Compound, Symmetry, System, Method, Remark, Result
Ni3Al (trinickel aluminide), Pm-3m, "phosphorus interstitial (P_i), in 1 bar PH3 + 1 bar H2, provided no compound precipitates", RPBE on rescaled r²SCAN geometries, "not checked against measurements; run without spin, though r2SCAN would give the crystal moments; beyond the dilute limit, so only a formal value", "log₁₀ c_eq (dissolved P atoms per host atom, T = 800 °C) -1.7"
AlTi2C, P63/mmc, "phosphorus interstitial (P_i), P2 partial pressure of 1 bar, provided no compound precipitates", PBEsol on rescaled r²SCAN geometries, "not checked against measurements; beyond the dilute limit, so only a formal value", "log₁₀ c_eq (dissolved P atoms per host atom, T = 100 °C) 17.1; log₁₀ c_eq (dissolved P atoms per host atom, T = 400 °C) 7.3; log₁₀ c_eq (dissolved P atoms per host atom, T = 800 °C) 2.9"